Q: What does HISS give for an interstitial N2 molecule in amorphous In-Ga-Zn oxide (In:Ga:Zn = 1:4:1) (at a site beside a void where it rests at charge 0 as an N2 molecule, with N bonded to no metal, and N bonded to no metal, Fermi level at the conduction band minimum, against N2 gas) (remark: a learned potential made the glass; not checked against measurements; without dispersion; one site in one model)?
A: The formation energy (charge 0) is 1.93 eV.

Task: estimate the rev-vdW-DF2//r²SCAN+rVV10 result for Mo(C6H6)2 adsorbed on a full inhibitor layer of aniline (bound by aniline → C6H6N* + ½ H2; 4.5 per nm²), less one molecule per cell, on bare TiN(100) (1.78 nm² cell) (remark: not checked against measurements; a structure isn't fully relaxed).
Answer: molecular adsorption energy (negative if bound) -0.62 eV

Q: What does LAK + Boltzmann transport with a constant mean free path give for Sn$_3$Zr$_5$S (space group P6$_3$/mcm) (DFT-r2SCAN optimised crystal structure) (remark: not checked against measurements)?
A: The transverse orbital magnetoresistance Δρ/ρ (averaged over three axes, with field times mean free path at 100 T nm) is 2.9 %, the transverse orbital magnetoresistance Δρ/ρ (averaged over three axes, with field times mean free path at 1000 T nm) is 61 %, the longitudinal orbital magnetoresistance Δρ/ρ (averaged over three axes, with field times mean free path at 100 T nm) is 1.6 % and the longitudinal orbital magnetoresistance Δρ/ρ (averaged over three axes, with field times mean free path at 1000 T nm) is 28 %.

Task: estimate the PBEsol on HSE06 geometries result for Ge on N's site in wurtzite GaN (space group P63mc) (charge 0, spin 1/2, about C1 symmetry, nucleus: Ga with 4 N at 1.92 to 1.95 Å, 5.01 Å from the atom with the most spin) (remark: the isotropic part lacks core polarization).
Answer: isotropic ⁶⁹Ga hyperfine coupling a 26.5 MHz and axial ⁶⁹Ga hyperfine coupling b (A∥ = a + 2b) 3.74 MHz